{"compound": "BaSr3Co2Pd2N2", "space_group": "Fmmm, #69", "system": "+1% (010) biaxial strain", "method": "SCAN+rVV10", "N(E) within ~0.2 eV of EF [states/eV per atom]": 0.399}